Calculated properties

compound & system & functional & remark & result \\
\hline
the reaction cyclo[CH2CHCHCHCHCH]* → C6H6* + H* on Ru/Si-terminated CsCl-type RuSi(110) & - & r2SCAN+rVV10//rev-vdW-DF2 & not checked against measurements & ΔE$_{rxn}$ (species adsorbed separately) -0.01 eV \\
clean Mo(110) surface & reaction MeSH → CH3S* + H* (MeSH = methanethiol), in-plane cell area 1.12 nm² & RPBE//r2SCAN+rVV10 & not checked against measurements & final-state energy with products adsorbed, relative to reactants at infinite separation -2.44 eV \\
the reaction cyclo[CH(SiCl)CHCHCHCH]* → (Cp)* + SiCl* on Si-terminated NbSi2(10-12) & - & RPBE//rev-vdW-DF2 & not checked against measurements & ΔE$_{rxn}$ (species adsorbed separately) -0.53 eV \\
amorphous SiO2 with 4.1 OH per nm² & reaction O-H* + MoCl5 → O-MoCl4* + HCl at a full inhibitor layer of butylphosphonic acid (bound by BuPO3H2 + OH* → PC4H10O3* + H2O; 3.4 per nm²), 1.45 nm² cell & HSE06-D3(BJ)//r2SCAN+rVV10 & not checked against measurements; one patch of a glass that a learned potential made; the slab has a lower form & reaction energy from the separated reactants to the separated products 0.53 eV \\
reaction Ti(C2H5)CpCl2* → TiCpCl2* + C2H5* on Al-terminated γ-TiAl(110) & - & optB88-vdW//rev-vdW-DF2 & this method puts whole depositions too far uphill & ΔE$_{rxn}$ (species adsorbed separately) -0.61 eV \\
the reaction CHOH* → CH* + OH* on Co(0001) & - & rev-vdW-DF2 & not checked against measurements & ΔE$_{rxn}$ (species adsorbed separately) -1.03 eV \\
splitting of an adsorbed CO species into atomic C and atomic O, both adsorbed on Ru(10-15) & - & optB88-vdW//rev-vdW-DF2 & not checked against measurements & ΔE$_{rxn}$ (species adsorbed separately) -0.28 eV \\
strained Ge$_{0.875}$Sn$_{0.125}$(001)-(2×1):H, lattice-matched in plane to Ge (strain −1.9%) & reaction H* + H* → H2(g) (recombinative desorption) at the two atoms of one dimer (Ge-H and Ge-H), in-plane supercell area 2.56 nm² & HSE06-D3(BJ)//r2SCAN+rVV10 & not checked against measurements; one random arrangement of the alloy & E$_{rxn}$ to fully separated products 1.29 eV; reaction energy ΔE before by-product desorption, products adsorbed 1.20 eV; energy needed to release the adsorbed product into the gas phase 0.08 eV \\
SiO* → O* + Si* on Si-terminated tetragonal MoSi$_{2}$(112) & - & r2SCAN+rVV10//rev-vdW-DF2 & not checked against measurements; the surface itself rearranges & ΔE$_{rxn}$ (species adsorbed separately) 0.08 eV \\
surface reaction cyclo[CH$_{2}$CH$_{2}$CH$_{2}$CH$_{2}$CH$_{2}$CH$_{2}$CH$_{2}$CH$_{2}$](ads) → cyclo[CH$_{2}$CH$_{2}$CH$_{2}$CH$_{2}$CH$_{2}$CH$_{2}$CH$_{2}$CH](ads) + H(ads) on Ir(111) & - & rev-vdW-DF2 & not checked against measurements & ΔE$_{rxn}$ (species adsorbed separately) -0.05 eV \\
Co(CO)$_{2}$(NO)(ads) → Co(CO)(NO)(ads) + CO(ads) on mixed-terminated (Co/Si) CoSi(100) & - & RPBE//rev-vdW-DF2 & this method puts whole depositions too far uphill & ΔE$_{rxn}$ (species adsorbed separately) -0.57 eV \\
CH$_{3}$N(CH$_{2}$)CH$_{2}$CH$_{2}$N(CH$_{3}$)CH$_{3}$(ads) → CH$_{3}$N(CH$_{3}$)CH$_{2}$CH$_{2}$NCH$_{3}$(ads) + CH$_{2}$(ads) on mixed-terminated (Ni/Si) NiSi(111) & - & RPBE//rev-vdW-DF2 & not checked against measurements & ΔE$_{rxn}$ (species adsorbed separately) -1.09 eV \\
bare C54-TiSi2(001) & reaction [C6H6N]* + HfCl4 → Cl* + [C6H6N]HfCl3 at a full inhibitor layer of aniline (bound by aniline → C6H6N* + H*; 4.5 per nm²), less one molecule per cell,, 1.57 nm² cell & rev-vdW-DF2//r2SCAN+rVV10 & not checked against measurements; the slab has a lower form & reaction energy from the separated reactants to the separated products 0.43 eV \\
amorphous Al$_{2}$O$_{3}$ surface bearing 7.2 OH groups per nm² & reaction O-H* + Ru(tmm)(CO)3 → O-Ru(CO)3(tmm·H)* (Ru(tmm)(CO)3 = tricarbonyl(trimethylenemethane)ruthenium) at a full inhibitor layer of bis(dimethylamino)dimethylsilane (bound by SiMe2(NMe2)2 + H* → SiC4H12N* + C2H7N; 1.8 per nm²), less one molecule per cell,, in-plane cell area 1.11 nm² & r2SCAN+rVV10 & not checked against measurements; one patch of a glass that a learned potential made; the slab has a lower form & final-state energy with products adsorbed, relative to reactants at infinite separation -0.09 eV \\
Zr(CH$_{2}$)(CH$_{3}$)* → Zr(CH$_{3}$)* + CH$_{2}$* step on the Si-terminated ZrSi$_{2}$(021) slab (bulk axes ordered c < a < b) & - & rev-vdW-DF2 & this method puts whole depositions too far uphill & ΔE$_{rxn}$ (species adsorbed separately) 0.32 eV \\
amorphous SiBCN with 8% H (modelled as Si28B24N54C8H10) & reaction Si-N + H2 → Si-H + H-N of one molecule with one Si-N bond, at one 1.9 Å bond picked for a low product, with the attacked Si bonded to 3 N and 1 C, and the leaving N to 1 B and 2 Si at angles of 103° and 154° to the bond & PBE0-D3(BJ) on r2SCAN+rVV10 geometries & the same calculation in r2SCAN+rVV10 missed its lab check on reaction energies; the glass is a bond-switching model; other bonds change too; this glass's gap and easiest reactions may be those of defects & reaction energy ΔE referenced to the isolated molecule and the bare glass, negative if favorable -1.97 eV \\
amorphous Si$_{3}$N$_{4}$ with surface densities of 4.3 NH$_{2}$ and 4.3 NH per nm² & reaction N-H* + Mo(NMe2)4 → N-Mo(NMe2)3* + HNMe2 (Mo(NMe2)4 = tetrakis(dimethylamido)molybdenum), in-plane cell area 1.16 nm² & r2SCAN+rVV10 & not checked against measurements; its edge-sharing tetrahedra may be unusually reactive; one patch of a glass that a learned potential made; the slab has a lower form & reaction energy from the separated reactants to the separated products -0.39 eV \\
CH$_{3}$NH* fragmentation step giving CH$_{3}$* + NH* on an W(110) slab & - & optB88-vdW//rev-vdW-DF2 & not checked against measurements & ΔE$_{rxn}$ (species adsorbed separately) -1.29 eV \\
reaction TiCpCl3* + H* → TiCpCl2* + HCl* on Al-terminated Al3Ti(110) & - & optB88-vdW//rev-vdW-DF2 & this method puts whole depositions too far uphill & ΔE$_{rxn}$ (species adsorbed separately) 0.60 eV \\
the reaction Al(acac)I2* → AlI2* + acac* on Al-terminated θ-CuAl2(001) & acac: acetylacetonate & r2SCAN+rVV10//rev-vdW-DF2 & this method puts whole depositions too far uphill; an adsorbate has partly split; the surface itself rearranges & ΔE$_{rxn}$ (species adsorbed separately) 0.14 eV \\
H-free a-SiO_xC_y with 9 at.% C (cell composition Si$_{42}$C$_{10}$O$_{64}$) & reaction Si-O + HCl → Si-Cl + H-O of one molecule with one Si-O bond, minimum over the sampled bonds of this type & r2SCAN+rVV10 & this method missed its lab check on reaction energies; the glass is a bond-switching model & reaction energy ΔE referenced to the isolated molecule and the bare glass, negative if favorable -1.05 eV \\
silicon-rich amorphous SiN:H containing 13 at.% hydrogen (modeled as Si$_{52}$N$_{56}$H$_{16}$) & reaction Si-H + H2O → Si-OH + H2 of one molecule with one Si-H bond, at one 1.49 Å bond picked for a low transition state, with the attacked Si bonded to 1 H, 2 N and 1 Si, and the leaving H to 1 Si & r2SCAN on r2SCAN+rVV10 geometries & the same calculation in r2SCAN+rVV10 missed its lab check on reaction energies; the glass is a bond-switching model & E(reacted glass) + E(gas-phase by-product) − E(pristine glass) − E(gas-phase reactant) -1.11 eV \\
Nb(110) at a terrace loading of 3.3 Cl/nm² & etch step *NbCl3 + *Cl → NbCl4(g) (the Nb is an adatom, and takes Cl from the terrace), 1.23 nm² slab cell & rev-vdW-DF2//r2SCAN+rVV10 & not checked against measurements; the open-shell product is less sure & energy of reaction with the products at infinite separation 5.39 eV; energy of the desorbed gaseous product relative to its adsorbed state 5.23 eV \\
CH$_{3}$CH* + O* -> CH$_{2}$CH* + OH* on Cu (111) & - & RPBE//rev-vdW-DF2 & not checked against measurements & ΔE$_{rxn}$ (species adsorbed separately) -0.30 eV \\